Calculated properties

Task: estimate the r2SCAN result for MgRh2PdBi2 (Cmmm).
Answer: density 9.94 g/cm³, energy above competing phases 177 meV/atom, cohesive energy 3.72 eV/atom and states at Fermi level 0.51 per eV per atom

Task: estimate the r²SCAN+U result for Ta2V4O9 (R-3c).
Answer: density 7.27 g/cm³

Task: estimate the r2SCAN result for TaNb2Al (P42/mmc).
Answer: density 9.39 g/cm³, energy above competing phases 57 meV/atom, cohesive energy 6.31 eV/atom and states at Fermi level 1.33 per eV per atom

Q: What does r²SCAN+rVV10 give for LaTe2S (Cmcm)?
A: The density is 5.57 g/cm³, the energy above competing phases is 177 meV/atom, the cohesive energy is 4.40 eV/atom and the states at Fermi level is 0.50 per eV per atom.